Calculated properties

rev-vdW-DF2 predicts that Os₃(CO)₁₀H₂ (solid) (molecular solid, P1̄, 2 f.u. per primitive cell) has a mass density of 3.614 g/cm³ and a lowest optical phonon frequency ω_opt(Γ) of 22 cm⁻¹.